{"formula": "Hf2Hg2B3", "sg": "R-3m, no. 166", "xc": "r2SCAN meta-GGA", "volume [Å³ per atom]": 14.1}
{"formula": "BeAl2SnAs4", "sg": "I-4, no. 82", "xc": "r2SCAN+rVV10", "formation energy [eV per atom]": -0.42}
{"formula": "CdZnS2", "sg": "Pmc2_1, no. 26", "xc": "r2SCAN+rVV10", "formation energy [eV per atom]": -0.87}
{"formula": "Al2Cr2Se5", "sg": "P6_3/mmc, no. 194", "xc": "r2SCAN+rVV10", "density [g/cm³]": 4.54, "energy above competing phases [meV/atom]": 48, "cohesive energy [eV/atom]": 4.00, "states at Fermi level [per eV per atom]": 0.25}
{"formula": "Ba3Ag2O4Br2", "sg": "I4/mmm, no. 139", "xc": "r2SCAN+rVV10", "density [g/cm³]": 6.35, "energy above competing phases [meV/atom]": -5, "cohesive energy [eV/atom]": 4.45, "states at Fermi level [per eV per atom]": 0.12}
{"formula": "In2SnS", "sg": "I-42d, no. 122", "xc": "HSE06+D3", "volume [Å³ per atom]": 29.6}
{"formula": "Mn3VON3", "sg": "R3m", "xc": "r2SCAN meta-GGA", "density [g/cm³]": 4.80, "energy above competing phases [meV/atom]": 32, "cohesive energy [eV/atom]": 5.02, "states at Fermi level [per eV per atom]": 0.03}
{"formula": "ScIn2GaO6", "sg": "Pna2_1, no. 33", "xc": "r2SCAN meta-GGA", "formation energy [eV per atom]": -2.36}